DFT results

Q: What does r²SCAN+U give for rhombohedral cesium silver plutonium oxide (Cs2AgPu3O12) in R-3m, No. 166?
A: The formation energy is -2.1 eV/atom.

Task: estimate the DFT (r2SCAN) result for cubic Sc-Rh-Pt-Sn compound ScRhPtSn in F-43m, No. 216.
Answer: formation energy -0.9 eV/atom

Task: estimate the r²SCAN+rVV10 result for monoclinic potassium thallium osmium chloride (KTl2OsCl8) in P2/m, No. 10.
Answer: formation energy -1.1 eV/atom

Task: estimate the r²SCAN+rVV10 result for Ag3Pb2PaSe6 in C2/m.
Answer: formation energy -0.7 eV/atom

Q: What does DFT (r2SCAN) give for tetragonal RaPbZrTiO6 in P4mm, No. 99?
A: The formation energy is -3.0 eV/atom.

Q: What does r²SCAN+rVV10 give for CaAgSb in P21/m?
A: The formation energy is -0.8 eV/atom.

Q: What does DFT (r2SCAN) give for monoclinic HoTmO2(OH)2 in Pm, No. 6?
A: The formation energy is -2.9 eV/atom.

Q: What does DFT (r2SCAN) give for rhombohedral barium hexafluorogermanate (BaGeF6) in R-3m, No. 166?
A: The formation energy is -3.3 eV/atom.

Task: estimate the DFT (r2SCAN) result for orthorhombic scandium gallium oxide (Sc3GaO6) in Cmc2_1, No. 36.
Answer: formation energy -3.4 eV/atom

Q: What does DFT (r2SCAN) give for Sr2Pd4Zn5 in Fmmm?
A: The formation energy is -0.6 eV/atom.

Task: estimate the r²SCAN+U result for triclinic CsGeVF6 in P1, No. 1.
Answer: formation energy -2.8 eV/atom

Task: estimate the DFT (r2SCAN) result for triclinic ZnAl2SeS3 in P1, No. 1.
Answer: formation energy -1.1 eV/atom